Computed values

formula; symmetry; theory; result
K2ThP2; P-3m1; r2SCAN+rVV10; splitting of the top two valence bands 0.00 eV
Ba2CaCuMn2F14; C2/c; r2SCAN+U; magnetic moment per atom 0.35 Bohr magnetons per atom
Rb3NiNp2O9; P-3m1; r2SCAN+U; volume per atom 14.6 Å^3/atom
scandium platinum zinc silicide Sc2Pt4ZnSi3; P-4m2, tetragonal; r²SCAN; E_form -0.98 eV per atom
lead gadolinium aluminum oxide Pb2GdAl3O8; Pn-3m, cubic; r2SCAN shifted to the HSE06 gap; "long-wavelength refractive index 1.91; electronic part of the relative permittivity (ε_el) 3.64; RI at 589 nm 1.95; Abbe value 28; photon energy at which the direct absorption coefficient reaches 1 μm⁻¹ 4.48 eV; calculated absorption threshold measured from the band-gap energy 0.42 eV"
Ra2CuPoO6; I4/mmm, tetragonal; r2SCAN+U; E_form -1.80 eV per atom
cesium rubidium plutonium bromide CsRbPuBr6; P-31c, trigonal; r2SCAN+rVV10 shifted to the HSE06 gap; "calculated absorption threshold measured from the band-gap energy 0.31 eV; photon energy at which the direct absorption coefficient reaches 10 μm⁻¹ 3.11 eV; direct-transition absorption coefficient α(589 nm) 0.00 per μm; ideal solar cell efficiency for a 0.5 μm thick absorber with direct absorption only 12.3 %"
sodium calcium osmium oxide Na3Ca3OsO8; R-3m, rhombohedral; r²SCAN; volume per atom 14.0 Å^3/atom
Zn-Ga-Al compound Zn7GaAl4; P-3m1, trigonal; r²SCAN; "interband contribution to ε_2 at 0.5 eV 112; interband contribution to ε_2 at 0.75 eV 125; interband contribution to ε_2 at 1 eV 57; interband contribution to ε_2 at 1.25 eV 32; interband contribution to ε_2 at 1.5 eV 25; interband contribution to ε_2 at 2 eV 27"
Ni-Cu compound NiCu3; P-6m2, hexagonal; r²SCAN; volume per atom 11.2 Å^3/atom
platinum fluoride PtF5; C2/c, monoclinic; r2SCAN+rVV10; absolute value of the spin moment μ_S at the Pt site (SOC included) 0.30 μB
rubidium rhenium fluoride RbReF8; P4/nmm, tetragonal; r²SCAN; "per-atom electron population of the occupied Rb(4p) states 6.0; centroid of the occupied Rb 4p PDOS (E_VBM = 0) -6.39 eV; per-atom electron population of the occupied Re(5d) states 3.4; centroid of the occupied Re 5d PDOS (E_VBM = 0) -5.35 eV; per-atom electron population of the occupied F(2p) states 5.4; centroid of the occupied F 2p PDOS (E_VBM = 0) -2.17 eV"
Ba2HfTe2S2; I4/mmm, tetragonal; r2SCAN+rVV10; in-plane electron effective mass m*_ab 0.20 m_0
rubidium palladium hydride RbPdH; Cmcm, orthorhombic; r²SCAN; c-axis hole effective mass 0.56 m_0
ytterbium cobalt germanide YbCoGe2; Cmcm, orthorhombic; r²SCAN; "unscreened Drude ħω_p 4.04 eV; lowest bare plasma energy over all polarisations 3.15 eV; energy of the lowest plasmon mode 16.45 eV; negative of the ratio of the real to the imaginary part of the permittivity at 633 nm 0.19; solar absorptance of an opaque sample 45 %; visible transmittance T_vis at a film thickness of 10 nm 43 %"
NaCaPaO4; Imma; r²SCAN; "first-neighbor distance r(Pa–O) 2.08 Å; first-neighbor distance r(Ca–O) 2.35 Å; first-neighbor distance r(Na–O) 2.40 Å"